Computed values

Crystal & Space group & Theory & Formation energy per atom [eV/atom] \\
\hline
In$_2$AlP$_2$Sb & P3m1 & revPBE+D3(BJ) & -0.10 \\